Computed values

Within RPBE, Mn diffusion along the symmetric tilt grain boundary of hcp Ru with boundary plane (11-24) and tilt axis [1-100] (remark: the same calculation in r2SCAN missed its lab check) is found to have an E_segr vs the solute in its ground-state site in bulk Ru (<0 = bound) of -0.20 eV.